DFT results

pristine W(110), surface W atom (bonded to 10 W, and to C of the adsorbate; level with the adsorbate-free surface's top heavy atom) beside intact adsorbed Ta(NMe2)5, adsorbed at an areal density of 0.88/nm² by RPBE ΔSCF on r²SCAN+rVV10 geometries (remark: its lab check passed, but had no case like this; partly dissociated, with a bond stretched by over 18%; at best metastable, as a reacted form is lower) -> E<sub>B</sub>(W 4f7/2) (E<sub>F</sub> = 0, calibrated to one experimental line) 31.18 eV, W 4f7/2 core-level shift with respect to the substrate line -0.21 eV